First-principles data

When the etch step (*O)2SiF2 + COF2(g) → (*O)SiF3 + *OCOF (COF2 breaking the Si-O back bond; once the site has reacted with 1 HF) on amorphous SiO2 with 4.1 F per nm² (at the Si that starts bonded to F at 1.56, F at 1.57, O at 1.60 and O at 1.60 Å, whose 1.60 Å bond breaks, 1.45 nm² cell) is calculated with r²SCAN+rVV10 (remark: one patch of a glass that a learned potential made; one site of one small amorphous model; the surface is metastable, as it has a lower form; charges from the smooth valence density), the Σq_Bader (gas-derived atoms, TS) is -0.22 e and the q_Bader summed over the atoms from the gas (adsorbed product state) is -0.27 e.